Computed values

At the r2SCAN+rVV10 level, K4ScPu3S8 (R-3m) shows an electrons per atom (filled shells, K 3p) of 6.0, a band centre from the valence band top (filled shells, K 3p) of -14.32 eV, an electrons per atom (filled shells, Sc 3d) of 1.5, an electrons per atom (filled shells, Pu 6d) of 2.0, an electrons per atom (filled shells, Pu 5f) of 5.3 and a band centre from the valence band top (filled shells, Pu 5f) of -0.78 eV.
At the r2SCAN+rVV10 level, monoclinic GaC4N2H4Cl3 (C2/c, no. 15) shows an elastic constant (C44) of 5.4 GPa, an elastic constant (C55) of 23.9 GPa, an elastic constant (C66) of 6.2 GPa, an elastic constant (C15) of 8.7 GPa, an elastic constant (C25) of -3.9 GPa and an elastic constant (C35) of 23.5 GPa.
At the DFT-HSE06 level, rhombohedral SnTl3K3O8 (R-3m, no. 166) shows a calculated band gap of 2.30 eV.
According to DFT-r2SCAN, hexagonal SnPd2Te (P-6m2, no. 187) has a permittivity at 633 nm (ε1) of -8.0 and a permittivity at 633 nm (ε2) of 21.
At the DFT-r2SCAN level, CuReF6 (P-1) shows a formation energy of -2.14 eV per atom.
According to DFT-HSE06, Sr6SbSe4 (Cmcm) has a calculated band gap of 0.19 eV.
According to DFT-r2SCAN, monoclinic Zn2Zr6Sc (C2/m, no. 12) has a mean Bader basin volume (Sc) of 13.1 Å³, a mean Bader basin volume (Zr) of 22.0 Å³ and a mean Bader basin volume (Zn) of 23.7 Å³.
According to DFT-r2SCAN, tetragonal Zn4PtPd3Sr2 (P-4m2, no. 115) has an interband ε2 (3 eV) of 7.6 and an interband ε2 (5 eV) of 3.6.
At the DFT-r2SCAN level, tetragonal BiLi (P4/mmm, no. 123) shows a mean Bader charge (Li) of 0.88 e and a mean Bader charge (Bi) of -0.88 e.
At the r2SCAN shifted to the HSE06 gap level, orthorhombic ordered Mg0.5Cd0.5O (Pmmn, no. 59) shows a calculated onset above band gap of 0.82 eV, an onset of direct absorption at 10 per μm of 3.98 eV, a direct absorption at 589 nm of 0.00 per μm and an efficiency of an ideal solar cell 0.5 μm thick by direct absorption of 1.6 %.
At the r2SCAN shifted to the HSE06 gap level, trigonal Sc2YN3 (P-3m1, no. 164) shows a refractive index at 589 nm (across c) of 3.47 and a refractive index at 589 nm (along c) of 3.45.
At the DFT-r2SCAN level, La12MgIn3 (P4/mmm) shows a volume of 33.0 Å³ per atom.
At the DFT-r2SCAN level, monoclinic Pd2Ni2TiZr2As4 (Pm, no. 6) shows a bulk modulus of 140 GPa.
According to r2SCAN+U, Ce4IrBr5 (C2/m) has a formation energy of -1.81 eV per atom.
At the r2SCAN+rVV10 level, monoclinic RhSr4Br3 (P2/c, no. 13) shows a field gradient Vzz (Rh) of -9.97 ×10²¹ V/m² and a field gradient's asymmetry (Rh) of 0.08.
According to r2SCAN+U, FeTe6O13 (P-1) has a bulk modulus of 46 GPa.